Calculated properties

Q: What does DFT-HSE06 give for C on Si's site next to Ti on Si's site in beta-Si3N4 (space group P63/m) (net spin 1 μB at charge -1 and 0 μB at charge -2, in a metastable form at charge -1) (remark: the spin is unsure)?
A: The (-2/-1) thermodynamic transition level above the valence band edge is 3.34 eV and the (-2/-1) thermodynamic transition level below the conduction band edge is 2.43 eV.